Computed values

Q: What does DFT-r2SCAN give for Pu2Au3Al4Si2 (Cmmm)?
A: The g(E_F) is 0.71 per eV per atom.

Task: estimate the r²SCAN+U result for MnTa3(PO4)6 (P1).
Answer: hydrostatic pressure coefficient of the energy gap -2.4 meV/GPa, calculated volume deformation potential of the band gap a_V 0.15 eV, calculated rate of change of the minimum vertical gap with the natural logarithm of volume -0.14 eV, slope of ln(magnetic moment) vs. ln(volume) 0.00 and incompressibility K 63.4 GPa

Task: estimate the DFT-r2SCAN result for Rh4IrPt4 (I4/mmm).
Answer: bulk modulus K 290 GPa

Task: estimate the DFT-r2SCAN result for Nb5Mo4Cu (P4/mmm).
Answer: shortest Nb–Cu bond length 2.72 Å and shortest Nb–Mo bond length 2.75 Å

Q: What does DFT-r2SCAN give for barium hexafluoridoplatinate(IV) (R-3m)?
A: The bulk modulus K is 57 GPa.

Task: estimate the r²SCAN+U shifted to the HSE06 gap result for ZnMnRuO6 (P42nm).
Answer: calculated absorption threshold measured from the band-gap energy 0.05 eV, direct optical absorption onset E_onset at 10 μm⁻¹ 1.29 eV, 589 nm absorption coefficient due to k-conserving transitions 36 per μm and theoretical maximum power conversion efficiency of a 0.5 μm thick solar cell from direct absorption 31.5 %

Task: estimate the DFT-r2SCAN result for NbCo2Ni (R-3m).
Answer: Nb 4d projected DOS at the Fermi level (states/eV per Nb atom) 0.19, Co 3d projected DOS at the Fermi level (states/eV per Co atom) 0.51 and Ni 3d projected DOS at the Fermi level (states/eV per Ni atom) 0.48

Q: What does r²SCAN+SOC give for K6Na2MnW6O24·12H2O (R-3m)?
A: The orbital moment μ_L of Mn for spins parallel to the c axis is -0.025 μB and the Mn orbital magnetic moment (spin quantization axis along a) is -0.022 μB.

Q: What does r²SCAN+U give for Ca3Fe4V6O24 (P-1)?
A: The energy separation to the next valence band of the same spin is 0.01 eV.

Q: What does DFT-r2SCAN give for Tl2BaRuF8 (P2/m)?
A: The modulus of the Ru atomic spin moment with SO coupling is 1.13 μB.

Task: estimate the r²SCAN+rVV10 result for Cs2CeTb2Se6 (C2/m).
Answer: electron effective mass for density of states calculations 32 m_0, effective DOS N_c (T = 300 K) 4.6e+21 cm^-3, energy separation to the next conduction band 0.16 eV, hole mass 1.4 m_0, m_dh* 3.1 m_0 and N_v at room temperature 1.4e+20 cm^-3

Task: estimate the DFT-r2SCAN result for Lu3Ni7B2 (P63/mmc).
Answer: shortest Ni–B bond length 2.03 Å, nearest-neighbour Ni–Ni distance 2.47 Å, shortest Lu–B bond length 2.87 Å and shortest Lu–Ni bond length 2.87 Å